We ran EAM (force field) on Pt$_3$Cu (space group I4/mmm) and found that its frequency of the lowest Γ-point optical mode (negative values denote imaginary frequencies) is 105.3 cm-1.